Calculated properties

r2SCAN+rVV10 run on In₂Sb₂PAs₃ (Pmm2, orthorhombic) (remark: doubtful) finished: DOS near EF (about ±0.2 eV) = 0.271 states/eV per atom
DFT-PBEsol run on ordered Ta₀.₄Nb₀.₆N (P6̄m2, hexagonal), (0001) biaxial strain, ε = +1.6% (remark: doubtful) finished: DOS near EF (about ±0.2 eV) = 0.090 states/eV per atom
DFT-PBE run on HfZrW2Cr2 (Imm2), -0.8% uniaxial strain along [010] finished: DOS near EF (about ±0.2 eV) = 0.533 states/eV per atom
DFT-PBE run on Fe2SiP (Pmc21), no spin finished: DOS near EF (about ±0.2 eV) = 0.741 states/eV per atom, E − EFM (reference started ferromagnetic) = 3.15 meV per Fe atom
PBE+D2 run on brucite-type H₂CoO₂ finished: DOS near EF (about ±0.2 eV) = 0.892 states/eV per atom, spin polarisation in the vicinity of the Fermi level = -100 %, largest local magnetic moment (spin contribution) = 2.556 Bohr magnetons
DFT-PBE run on BiSbO4 (P-4m2), at 12 GPa finished: DOS near EF (about ±0.2 eV) = 0.159 states/eV per atom
vdW-DF-C09 run on Mo₃Mn₃IrPt (Pm, monoclinic), (001) biaxial strain, ε∥ = +4.5%, ε⊥ = 0 finished: DOS near EF (about ±0.2 eV) = 1.189 states/eV per atom
revPBE run on Hf₄TaC₅ (R3̄m, rhombohedral) finished: DOS near EF (about ±0.2 eV) = 0.208 states/eV per atom
TPSS run on ZrWSi (P6̄2m, hexagonal) finished: DOS near EF (about ±0.2 eV) = 0.990 states/eV per atom
DFT-PBEsol run on Ti₃Co₃SnSi₂ (P6̄2m, hexagonal), lattice fixed to that of Ti₃Co₃GeSi₂ finished: DOS near EF (about ±0.2 eV) = 0.741 states/eV per atom
DFT-PBE run on CSi₃ (P3m1, trigonal) finished: DOS near EF (about ±0.2 eV) = 0.161 states/eV per atom
rSCAN run on Hf₂ZrWSi₄ (Pmmm, orthorhombic), 12 GPa finished: DOS near EF (about ±0.2 eV) = 0.469 states/eV per atom
DFT-PBEsol run on AsRuO₃ (R3m, rhombohedral) finished: DOS near EF (about ±0.2 eV) = 0.611 states/eV per atom
DFT-PBE run on WPI (P6̄m2, hexagonal), 8 GPa finished: DOS near EF (about ±0.2 eV) = 0.431 states/eV per atom
DFT-PBEsol run on ScMo₂Cr (P2/m, monoclinic) finished: DOS near EF (about ±0.2 eV) = 1.071 states/eV per atom, mean Fermi speed = 3.503 10⁵ m/s
DFT (LDA) run on K₄PCl (R3̄m, rhombohedral) (remark: doubtful: it relaxed to a cell whose proportions differ from the given one's by over 8%) finished: DOS near EF (about ±0.2 eV) = 0.078 states/eV per atom, G_VRH = 7.26 GPa, Young's modulus (Voigt–Reuss–Hill average) = 18.88 GPa, elastic stiffness constant C11 = 34.21 GPa, elastic stiffness constant C12 = 14.31 GPa, elastic stiffness constant C13 = 12.19 GPa